Task: estimate the RPBE result for trigonal ordered AlP₀.₅As₀.₅ [P3m1, #156] (under uniaxial strain of +3% in the [0001] direction).
Answer: conduction-band effective mass 0.35 m_e

Task: estimate the r2SCAN result for ZrGeO4 [I-4m2].
Answer: conduction-band effective mass 0.61 m_e

Q: What does PBEsol give for monoclinic ordered Hg₀.₅Zn₀.₅S [Cm, #8]?
A: The conduction-band effective mass is 0.07 m_e.

Task: estimate the r2SCAN+rVV10 result for a two-dimensional crystal of SnPt₂S₂Te₃Se (uniaxial ε = -1.2% along the shortest lattice translation).
Answer: conduction-band effective mass 0.89 m_e

Q: What does r2SCAN give for CdZn4SSe4 [Imm2] (+1.2% shear strain between [001] and [100])?
A: The conduction-band effective mass is 0.13 m_e.

Task: estimate the PBE result for SnPtS4 [P2/m].
Answer: conduction-band effective mass 0.46 m_e

Task: estimate the mBJ result for tetragonal Na₃Ca₂Cl₇ [I4/mmm, #139].
Answer: conduction-band effective mass 1.02 m_e

Q: What does LDA give for orthorhombic hafnium germanate (HfGeO₄) [Pmmn, #59]?
A: The conduction-band effective mass is 0.35 m_e.

Task: estimate the PBE result for YLuO3 [R-3c].
Answer: conduction-band effective mass 0.47 m_e

Task: estimate the r2SCAN result for Pb2AlNbO6 [Amm2] (remark: doubtful).
Answer: conduction-band effective mass 0.89 m_e

Q: What does PBE+D3(BJ) give for tetragonal Ca₃Ga₂O₅Cl₂ [I4/mmm, #139]?
A: The conduction-band effective mass is 0.39 m_e.

Task: estimate the GLLB-SC result for monoclinic ordered Sc₀.₂₅Al₀.₇₅N [Cm, #8] (+1% isotropic strain within the (100) plane).
Answer: conduction-band effective mass 0.33 m_e

Task: estimate the LDA result for rutile hafnia [P4₂/mnm, #136] (under biaxial strain of +1.6% in the (001) plane, other dimensions fixed).
Answer: conduction-band effective mass 0.72 m_e

Q: What does WC give for InSc4N5 [I4/m]?
A: The conduction-band effective mass is 0.56 m_e.

Q: What does LDA give for trigonal ordered ZrS₁.₅Se₀.₅ [P3m1, #156]?
A: The conduction-band effective mass is 0.52 m_e.

Q: What does PBE+D4 give for trigonal MgCd₅S₃Se₃ [P3m1, #156]?
A: The conduction-band effective mass is 0.11 m_e.

Q: What does PBE give for trigonal ordered Ga₀.₃₇₅Al₀.₆₂₅As [P3m1, #156] (under biaxial strain of +2.4% in the (11-20) plane, other dimensions fixed)?
A: The conduction-band effective mass is 0.05 m_e.

Task: estimate the PBEsol result for rhombohedral ScAl₃O₆ [R3, #146] (-1.5% isotropic strain within the (0001) plane).
Answer: conduction-band effective mass 2.41 m_e

Task: estimate the rSCAN result for rhombohedral KInS₂ [R-3m, #166].
Answer: conduction-band effective mass 0.24 m_e

Task: estimate the PW91 result for rhombohedral ordered Si₀.₅Ge₀.₅ [R-3m, #166].
Answer: conduction-band effective mass 0.05 m_e

Q: What does r2SCAN give for cubic perovskite CaSnO3 [Pm-3m]?
A: The conduction-band effective mass is 0.24 m_e.

Q: What does r2SCAN give for MgZnSi2O6 [C2/c]?
A: The conduction-band effective mass is 0.47 m_e.

Task: estimate the PBE result for orthorhombic Ge₂N₂O [Cmc2₁, #36] (-3% isotropic strain within the (010) plane).
Answer: conduction-band effective mass 0.33 m_e

Q: What does revPBE give for tetragonal Ba₂HfZrO₆ [P4/mmm, #123]?
A: The conduction-band effective mass is 0.50 m_e.

Task: estimate the LDA result for h-boron nitride [P6₃/mmc, #194] (under uniaxial strain of +0.75% in the [1-100] direction).
Answer: conduction-band effective mass 0.53 m_e

Q: What does PBEsol give for rhombohedral InAl₃P₂As₂ [R3m, #160] (-2.25% isotropic strain within the (0001) plane)?
A: The conduction-band effective mass is 0.32 m_e.

Task: estimate the WC result for monoclinic ordered Hf₀.₅Zr₀.₅O₂ [P2₁/m, #11] (under biaxial strain of -1.5% in the (010) plane, other dimensions fixed) (remark: doubtful: the differences between the cells may be largely numerical noise or rounding).
Answer: conduction-band effective mass 0.82 m_e

Task: estimate the WC result for monoclinic Cd₂Sc₂InGaO₈ [C2/m, #12] (-3% isotropic strain within the (010) plane).
Answer: conduction-band effective mass 0.25 m_e

Task: estimate the r2SCAN+rVV10 result for orthorhombic As₃N₅ [Imm2, #44] (+2.4% isotropic strain within the (100) plane).
Answer: conduction-band effective mass 0.26 m_e

Task: estimate the rev-vdW-DF2 result for Sn8S2Se5Te [Pm].
Answer: conduction-band effective mass 0.19 m_e

Task: estimate the LDA result for InGaS3 [Cm] (+1.5% biaxial strain in the (010) plane).
Answer: conduction-band effective mass 0.16 m_e

Task: estimate the PBE result for tetragonal SrZnSn₂O₆ [P4/mmm, #123].
Answer: conduction-band effective mass 0.21 m_e